When GB diffusion of Au in the Σ5 (310)[001] symmetric tilt GB of fcc Rh is calculated with r2SCAN meta-GGA (remark: this method missed its lab check; may depend on the cell's width), the activation energy for migration of the Au interstitial or interstitialcy along [001] is 0.93 eV and the activation energy for migration of the Au interstitial or interstitialcy along [1-30] is 1.07 eV.